DFT results

## Fe2PdNi2 (P4/mbm)
DFT-r2SCAN results
density of states within about 0.2 eV of the Fermi level: 0.501 states/eV per atom
spin polarisation near the Fermi level: -47.54 %
largest spin moment on one atom: 3.139 μB

## τ-MnAl (P4/mmm), Ir substituting for Mn, 1 in 16
DFT-PBEsol results
density of states within about 0.4 eV of the Fermi level: 0.606 states/eV per atom
spin polarisation near the Fermi level: -43.35 %
net spin moment of the cell: 33.77 μB
largest spin moment on one atom: 2.357 μB